Relaxed structures from a DFT study of Ru(CH3)Cl3 adsorbed on Al/Ru-terminated RuAl(110)

They can include metastable forms and reference structures, such as a clean host or a free molecule. Learned potentials proposed many of the starting structures, and made any amorphous part.

A slab (Al32CCl3H3Ru33), relaxed in rev-vdW-DF2 with the first 32 atoms held:
72
Lattice="10.3674 0 0 -3.4558 9.7744 0 0 0 22.5" pbc="T T F"
Ru 0.864 1.222 6
Al 3.456 1.222 6
Ru 6.048 1.222 6
Al 8.639 1.222 6
Al 0 3.665 6
Ru 2.592 3.665 6
Al 5.184 3.665 6
Ru 7.776 3.665 6
Ru -0.864 6.109 6
Al 1.728 6.109 6
Ru 4.32 6.109 6
Al 6.912 6.109 6
Al -1.728 8.553 6
Ru 0.864 8.553 6
Al 3.456 8.553 6
Ru 6.048 8.553 6
Al 0 0 8.116
Ru 2.592 0 8.116
Al 5.184 0 8.116
Ru 7.776 0 8.116
Ru -0.864 2.444 8.116
Al 1.728 2.444 8.116
Ru 4.32 2.444 8.116
Al 6.912 2.444 8.116
Al -1.728 4.887 8.116
Ru 0.864 4.887 8.116
Al 3.456 4.887 8.116
Ru 6.048 4.887 8.116
Ru -2.592 7.331 8.116
Al 0 7.331 8.116
Ru 2.592 7.331 8.116
Al 5.184 7.331 8.116
Al 3.471 1.216 10.249
Ru 6.07 1.211 10.228
Ru 0.895 1.25 10.177
Al -0.013 3.654 10.245
Ru 2.591 3.675 10.193
Al 5.185 3.652 10.194
Ru 7.782 3.659 10.228
Ru -0.867 6.114 10.226
Al 1.725 6.121 10.208
Ru 4.318 6.096 10.192
Al 6.929 6.106 10.236
Ru 6.023 8.513 10.168
Ru 0.851 8.563 10.229
Al 3.454 8.56 10.244
Al 8.648 1.227 10.262
Al -1.717 8.539 10.259
Al 6.909 9.757 12.012
Al 5.173 0.022 12.33
Al 6.973 2.409 12.311
Al 1.756 2.507 12.293
Ru 4.364 2.5 12.301
Ru 6.008 4.845 12.282
Ru 0.854 4.932 12.29
Al 3.421 4.913 12.32
Al 8.618 4.886 12.318
Ru 2.551 7.334 12.297
Al 5.143 7.285 12.288
Al -0.05 7.373 12.331
Ru 2.579 0.066 12.451
Ru -0.792 2.429 12.536
Ru 7.727 7.313 12.456
Ru 4.342 9.73 12.496
H -1.032 3.152 14.159
Ru 10.195 0.288 14.297
Cl 2.129 0.672 14.764
C -0.584 2.248 14.832
Cl 7.232 7.698 14.78
Cl 4.501 9.589 14.852
H 0.291 2.727 15.293
H 8.952 2.2 15.553

A slab (Al32CCl3H3Ru33), relaxed in rev-vdW-DF2 with the first 32 atoms held:
72
Lattice="10.3674 0 0 -3.4558 9.7744 0 0 0 22.5" pbc="T T F"
Ru 0.864 1.222 6
Al 3.456 1.222 6
Ru 6.048 1.222 6
Al 8.639 1.222 6
Al 0 3.665 6
Ru 2.592 3.665 6
Al 5.184 3.665 6
Ru 7.776 3.665 6
Ru -0.864 6.109 6
Al 1.728 6.109 6
Ru 4.32 6.109 6
Al 6.912 6.109 6
Al -1.728 8.553 6
Ru 0.864 8.553 6
Al 3.456 8.553 6
Ru 6.048 8.553 6
Al 0 0 8.116
Ru 2.592 0 8.116
Al 5.184 0 8.116
Ru 7.776 0 8.116
Ru -0.864 2.444 8.116
Al 1.728 2.444 8.116
Ru 4.32 2.444 8.116
Al 6.912 2.444 8.116
Al -1.728 4.887 8.116
Ru 0.864 4.887 8.116
Al 3.456 4.887 8.116
Ru 6.048 4.887 8.116
Ru -2.592 7.331 8.116
Al 0 7.331 8.116
Ru 2.592 7.331 8.116
Al 5.184 7.331 8.116
Ru 0.853 1.216 10.192
Al 3.463 1.223 10.243
Ru 6.03 1.239 10.228
Al 8.627 1.219 10.194
Ru 2.563 3.63 10.168
Al -0.009 3.681 10.237
Ru 7.768 3.669 10.228
Ru -0.858 6.107 10.226
Ru 4.336 6.148 10.178
Al 6.906 6.093 10.245
Ru 0.877 8.544 10.229
Al -1.717 8.554 10.208
Al 3.445 8.565 10.249
Ru 6.056 8.555 10.193
Al 5.186 3.675 10.261
Al 1.712 6.115 10.26
Al 3.44 4.879 12.015
Ru 7.813 0.059 12.3
Al 1.698 2.391 12.288
Ru 9.476 2.393 12.283
Al 6.859 2.489 12.31
Al -1.722 4.867 12.318
Ru -2.547 7.338 12.29
Al 0.056 7.298 12.331
Al 5.234 7.378 12.296
Ru -0.849 9.737 12.297
Al -3.422 9.752 12.32
Al 1.752 9.771 12.329
Ru 2.657 7.341 12.45
Ru 4.271 2.448 12.494
Ru 0.862 4.836 12.455
Ru 6.011 4.949 12.534
H 6.779 4.989 14.151
Ru 3.79 4.811 14.3
Cl 1.394 4.493 14.779
C 5.776 5.072 14.831
Cl 3.39 7.112 14.76
Cl 4.086 2.543 14.851
H 5.927 6.05 15.31
H 6.023 4.26 15.533

A slab (Al32CCl3H3Ru33), relaxed in rev-vdW-DF2 with the first 32 atoms held:
72
Lattice="10.3674 0 0 -3.4558 9.7744 0 0 0 22.5" pbc="T T F"
Ru 0.864 1.222 6
Al 3.456 1.222 6
Ru 6.048 1.222 6
Al 8.639 1.222 6
Al 0 3.665 6
Ru 2.592 3.665 6
Al 5.184 3.665 6
Ru 7.776 3.665 6
Ru -0.864 6.109 6
Al 1.728 6.109 6
Ru 4.32 6.109 6
Al 6.912 6.109 6
Al -1.728 8.553 6
Ru 0.864 8.553 6
Al 3.456 8.553 6
Ru 6.048 8.553 6
Al 0 0 8.116
Ru 2.592 0 8.116
Al 5.184 0 8.116
Ru 7.776 0 8.116
Ru -0.864 2.444 8.116
Al 1.728 2.444 8.116
Ru 4.32 2.444 8.116
Al 6.912 2.444 8.116
Al -1.728 4.887 8.116
Ru 0.864 4.887 8.116
Al 3.456 4.887 8.116
Ru 6.048 4.887 8.116
Ru -2.592 7.331 8.116
Al 0 7.331 8.116
Ru 2.592 7.331 8.116
Al 5.184 7.331 8.116
Ru 0.869 1.219 10.238
Ru 6.05 1.234 10.199
Al 8.645 1.208 10.232
Al -0.017 3.639 10.234
Ru 2.577 3.67 10.214
Al 5.155 3.652 10.213
Ru 7.763 3.666 10.219
Ru -0.854 6.102 10.201
Al 1.74 6.12 10.214
Ru 4.327 6.108 10.188
Al 6.931 6.12 10.198
Ru 0.854 8.546 10.199
Al -1.725 8.565 10.227
Ru 6.05 8.559 10.198
Al 3.444 1.247 10.271
Al 3.464 8.553 10.262
Al 5.142 0.018 12.166
Al 5.261 7.311 12.247
Al 6.884 2.439 12.281
Al 1.702 2.474 12.324
Al -1.719 4.864 12.323
Ru 0.841 4.922 12.285
Al 3.413 4.924 12.276
Ru 6.037 4.922 12.251
Ru -2.545 7.298 12.3
Al 0.027 7.343 12.332
Al 6.929 9.721 12.318
Ru 2.576 0.025 12.396
Ru 9.47 2.36 12.365
Ru 2.633 7.33 12.396
Ru 4.303 9.716 12.447
Ru 4.372 2.537 12.462
H 3.916 3.196 14.148
Ru 5.833 1.019 14.305
Cl 3.501 8.551 14.427
Cl 7.948 2.239 14.554
Cl 0.284 9.67 14.617
C 4.838 2.765 14.748
H 5.48 3.628 14.981
H 4.28 2.458 15.655

A slab (Al32CCl3H3Ru33), relaxed in rev-vdW-DF2 with the first 32 atoms held:
72
Lattice="10.3674 0 0 -3.4558 9.7744 0 0 0 22.5" pbc="T T F"
Ru 0.864 1.222 6
Al 3.456 1.222 6
Ru 6.048 1.222 6
Al 8.639 1.222 6
Al 0 3.665 6
Ru 2.592 3.665 6
Al 5.184 3.665 6
Ru 7.776 3.665 6
Ru -0.864 6.109 6
Al 1.728 6.109 6
Ru 4.32 6.109 6
Al 6.912 6.109 6
Al -1.728 8.553 6
Ru 0.864 8.553 6
Al 3.456 8.553 6
Ru 6.048 8.553 6
Al 0 0 8.116
Ru 2.592 0 8.116
Al 5.184 0 8.116
Ru 7.776 0 8.116
Ru -0.864 2.444 8.116
Al 1.728 2.444 8.116
Ru 4.32 2.444 8.116
Al 6.912 2.444 8.116
Al -1.728 4.887 8.116
Ru 0.864 4.887 8.116
Al 3.456 4.887 8.116
Ru 6.048 4.887 8.116
Ru -2.592 7.331 8.116
Al 0 7.331 8.116
Ru 2.592 7.331 8.116
Al 5.184 7.331 8.116
Ru 0.859 1.203 10.214
Ru 6.052 1.218 10.224
Al 8.649 1.241 10.231
Al -0.016 3.641 10.226
Al 5.185 3.647 10.221
Ru 2.594 3.667 10.225
Ru 7.773 3.664 10.213
Ru -0.855 6.103 10.203
Al 1.739 6.116 10.21
Ru 4.33 6.109 10.19
Al 6.914 6.107 10.206
Al 3.46 8.547 10.204
Al -1.712 8.561 10.219
Ru 0.868 8.554 10.207
Ru 6.055 8.56 10.236
Al 3.459 1.207 10.252
Al 1.708 2.434 12.23
Ru 7.731 0.006 12.286
Ru 4.34 2.441 12.347
Al 6.903 2.46 12.326
Ru 0.82 4.937 12.268
Al 3.443 4.915 12.306
Ru 6.015 4.905 12.298
Al 8.592 4.9 12.305
Ru -2.583 7.307 12.272
Al 0.025 7.334 12.306
Ru 2.62 7.331 12.306
Al 5.187 7.332 12.327
Al 1.714 9.768 12.311
Al 10.345 0.026 12.369
Ru -0.854 2.487 12.444
Ru -0.881 9.727 12.423
Ru 0.99 1.221 14.364
Cl 2.882 3.037 14.378
H 5.475 9.689 14.704
Cl -0.637 2.855 14.797
H 6.833 8.501 14.82
Cl -0.751 9.454 14.801
C 6.543 9.556 14.982
H 10.095 -0.001 16.067
